Computed values

With DFT (PBEsol), we obtain for In₃Ga₃Sb₂P₄ [Cm] ((001) in-plane biaxial strain of +0.8%) a strain energy per atom of 1.102 meV per atom and an average of the two in-plane principal stresses (tension taken as positive) of 0.867 GPa.

With PBEsol+D3, we obtain for Cu2SiS3 [Imm2] (-2.25% biaxial strain in the (010) plane, other dimensions held) a strain energy per atom of 12.73 meV per atom and an average of the two in-plane principal stresses (tension taken as positive) of -5.634 GPa.

With MACE-MPA-0 (machine-learned potential), we obtain for BaSrCa2P2O [I4mm] (+1% uniaxial strain along [001], other dimensions held) a strain energy per atom of 0.777 meV per atom and a σ (uniaxial, tension positive) of 0.970 GPa.

With DFT (LDA), we obtain for Al3P2Sb [I-4m2] (+2% biaxial strain in the (001) plane, other dimensions held) a strain energy per atom of 9.134 meV per atom and an average of the two in-plane principal stresses (tension taken as positive) of 3.194 GPa.

Calculations on Na₃InP₂ [Ibam] ((001) in-plane biaxial strain of -2%) with PET-OMat-S (machine-learned potential) yield a strain energy per atom of 2.691 meV per atom and an average of the two in-plane principal stresses (tension taken as positive) of -0.829 GPa.

Calculations on akimotoite (magnesium metasilicate) [R3̄] (-0.75% [11̄00] uniaxial strain) with DFT (PBEsol) yield a strain energy per atom of 0.568 meV per atom and a σ (uniaxial, tension positive) of -2.750 GPa.

With PET-OMat-S (machine-learned potential), we obtain for cobalt diarsenide [P2₁/c] (+0.5% [010] uniaxial strain) a strain energy per atom of 0.301 meV per atom and a σ (uniaxial, tension positive) of 1.292 GPa.

Calculations on Ga₅Al₂As₄Sb₃ [R3m] (-1.5% (101̄0) biaxial strain, out-of-plane dimension fixed) with r²SCAN+D4 yield a strain energy per atom of 5.861 meV per atom and an average of the two in-plane principal stresses (tension taken as positive) of -2.585 GPa.

With DFT (r2SCAN), we obtain for chalcopyrite magnesium silicon phosphide [I4̄2d] (-2% [110] uniaxial strain) a strain energy per atom of 2.316 meV per atom and a σ (uniaxial, tension positive) of -1.789 GPa.

With DFT (r2SCAN), we obtain for FeSi-type ruthenium monosilicide ((111) in-plane biaxial strain of -3%) a strain energy per atom of 36.97 meV per atom and an average of the two in-plane principal stresses (tension taken as positive) of -15.52 GPa.

Calculations on ordered In₀.₄Ga₀.₂Al₀.₄P [I4̄m2] (applied [110]–[001] shear of +1.5%) with GFN1-xTB (tight binding) yield a strain energy per atom of 0.648 meV per atom and a τ_shear of 0.599 GPa.

With PET-OMat-S (machine-learned potential), we obtain for CoPdCu2N [P4/mmm] (-1.5% biaxial strain in the (001) plane) a strain energy per atom of 4.345 meV per atom and an average of the two in-plane principal stresses (tension taken as positive) of -4.191 GPa.